compound & system & theory & remark & energy referenced to fluorine adsorbed on the surface [eV] \\
\hline
interstitial F atom beneath the NiSi₂(111) surface with Si termination & fluorine overlayer of 5.9 atoms/nm² (3 per cell), most loosely bound atom at its most stable interstitial site 2.58–5.16 Å deep, others left adsorbed & RPBE on rescaled rev-vdW-DF2 geometries & the same calculation in rev-vdW-DF2 missed its lab check on pure metals & 3.65 \\